Computed values

r²SCAN run on CuO (I4/mmm) finished: ΔHf = -0.7 eV/atom; vs experimental value: CuO (monoclinic, C2/c): formation enthalpy -157.3 kJ/mol, or -0.8152 eV/atom
PBE run on tetragonal IrNb5B2 (No. 140) finished: ΔHf = -0.5 eV/atom
PBE run on tetragonal RhLaGe (No. 129) finished: ΔHf = -0.9 eV/atom
r2SCAN+rVV10 run on cubic ScCuRb2Cl6 (No. 225) finished: ΔHf = -2.1 eV/atom